Sc4PtCdAlGa (R3m) (on the lattice of Sc4PtZnAlGa) was studied in r2SCAN, where its density of electronic states g(E) within roughly 0.2 eV on either side of the Fermi level equals 0.446 states/eV per atom.
TaRh2 (Immm, orthorhombic) was studied in PBEsol, where its formation enthalpy equals -0.4 eV/atom.
Nb5RuGe2 (P-4m2, tetragonal) was studied in PBEsol (remark: without LO-TO splitting), where its highest Γ-point phonon frequency equals 304 cm-1.
LaAgTiO4 (P4/nmm, tetragonal) (9 GPa) was studied in AM05, where its theoretical lowest direct bandgap equals 2.468 eV.
Within HSE06, double perovskite LiLa2TaO6 (12 GPa) is found to have a mean atomic volume of 12 Å3/atom.
Within EAM (force field), Ta3W3Mo2 (Immm, orthorhombic) is found to have a mean atomic volume of 16 Å3/atom.
Within HISS+SOC, V5NiSi2 (P-4m2, tetragonal) is found to have a density of electronic states g(E) within roughly 0.2 eV on either side of the Fermi level of 0.516 states/eV per atom.
Within PET-OMAD-S (machine-learned potential), Ta5AgIn4 (P4/mmm, tetragonal) (4 GPa) is found to have a mean atomic volume of 18 Å3/atom.
Within optPBE-vdW, Sc3HfCd4 (P4/mmm, tetragonal) is found to have a mean atomic volume of 22 Å3/atom.
Within optB86b-vdW, Pd5Ag2Te (I4mm, tetragonal) is found to have a formation enthalpy of -0.1 eV/atom.
Within PET-MAD-S 1.6 (machine-learned potential), BaAg2ZnPb (Imm2, orthorhombic) is found to have a min. optical phonon freq. at Γ (imag. as negative) of 54.34 cm-1.
fcc In was studied in M06-SX, where its density of electronic states g(E) within roughly 0.2 eV on either side of the Fermi level equals 0.329 states/eV per atom and its mean magnitude of the group velocity on the Fermi surface equals 19.72 10⁵ m/s.
SrMgSn2Se4 (Imma, orthorhombic) (Imma ordering, 62% unlike pairs) was studied in PET-OMAD-S (machine-learned potential), where its Voigt–Reuss–Hill shear modulus equals 25.55 GPa, its Young's modulus (Voigt–Reuss–Hill average) equals 65.99 GPa, its maximum zone-centre phonon frequency ω_max of the modelled cell equals 198.9 cm-1, its energy relative to the ordered P2/m structure equals -26.12 meV/atom, its ν_VRH equals 0.291 and its polycrystalline P-wave velocity equals 4.036 km s⁻¹.
Within PET-OMat-S (machine-learned potential), SrZrO3 (R-3, rhombohedral) is found to have an elastic stiffness c44 of 43.41 GPa, a ν_VRH of 0.317, a polycrystalline P-wave velocity of 5.974 km s⁻¹, a S-wave velocity of the polycrystalline material of 3.093 km s⁻¹ and a Debye temperature from elastic wave velocities of 415.2 K. As measured, SrZrO3 (Pnma) has a Poisson's ratio of 0.25.
Within rev-vdW-DF2, Au2AlGaO4 (R-3m, rhombohedral) is found to have a theoretical energy band gap of 0.2 eV.
Within PET-OMAD-S (machine-learned potential), InAl3N2P2 (Cmm2) is found to have an incompressibility of 113 GPa.